Q: What does r2SCAN give for Zn-site Al (Al_Zn) in AgZn₂Ga [P4/mmm] (1 of 16 replaced)?
A: The energy of substitution is 0.17 eV.

Task: estimate the PBEsol result for Pd-site Co (Co_Pd) in RaPdO₃ [P6₃mc] (1 of 6 replaced) (remark: doubtful).
Answer: energy of substitution -1.45 eV

Task: estimate the PET-OMat-S (machine-learned potential) result for Lu-site Sn (Sn_Lu) in fergusonite LuNbO₄ (1 of 4 replaced).
Answer: energy of substitution 7.00 eV

Task: estimate the r²SCAN+rVV10 result for Mn-site Fe (Fe_Mn) in MnGa₁₂ [Im3̄] (1 of 4 replaced) (remark: doubtful: it includes the strain energy of another functional's geometry).
Answer: energy of substitution 0.51 eV

Task: estimate the WC result for Pb substituting for Al in In2AlBP4 [Amm2] (1 in 4) (remark: doubtful: it includes the strain energy of another functional's geometry).
Answer: energy of substitution 2.28 eV

Q: What does vdW-DF2 give for Zr-site Ti (Ti_Zr) (9-fold site) in Zr₃Ga₅ [Cmcm] (1 of 12 replaced)?
A: The energy of substitution is 0.43 eV.

Task: estimate the PBEsol result for Si-site vanadium in hexagonal WSi₂ (1 of 18 replaced).
Answer: energy of substitution 1.08 eV

Task: estimate the rev-vdW-DF2 result for Ag-site Pt (Pt_Ag) in Au₅Ag [P6̄m2] (1 of 4 replaced) (remark: doubtful: it includes the strain energy of another functional's geometry).
Answer: energy of substitution 0.20 eV

Q: What does PBEsol give for Al-site Be (Be_Al) in CuAl₂O₄ [I4₁/amd] (1 of 8 replaced)?
A: The energy of substitution is 3.38 eV.

Task: estimate the MS-B86bl result for C substituting for N in ZnN2F2 [C2/m] (1 in 14) (remark: doubtful: it includes the strain energy of another functional's geometry).
Answer: energy of substitution 4.26 eV

Task: estimate the AM05 result for Sb-site Te (Te_Sb) in Al₈PAs₆Sb [Pmm2] (1 of 4 replaced) (remark: doubtful: it includes the strain energy of another functional's geometry).
Answer: energy of substitution 0.07 eV

Q: What does r2SCAN give for Bi-site Cd (Cd_Bi) in Ca₄Bi₂Sb [I4̄2d] (1 of 8 replaced)?
A: The energy of substitution is 0.57 eV.

Q: What does LDA give for S-site I (I_S) (site 6 of 7) in Ta₃WS₇Se [Cm] (1 of 21 replaced) (remark: doubtful: it includes the strain energy of another functional's geometry)?
A: The energy of substitution is 0.25 eV.

Task: estimate the r2SCAN result for Ir substituting for Pt (next to 6 Fe, 6 Mn, 1 Pd and 1 Pt) in Mn3Fe6Pt2Pd [Pmm2] (1 in 4).
Answer: energy of substitution 0.61 eV

Task: estimate the r2SCAN result for C-site O (O_C) in Ni₃C [R3̄c] (1 of 8 replaced).
Answer: energy of substitution -0.65 eV

Q: What does PBEsol give for Au substituting for Mn in Sc2MnS4 [C2/m] (1 in 4)?
A: The energy of substitution is 1.78 eV.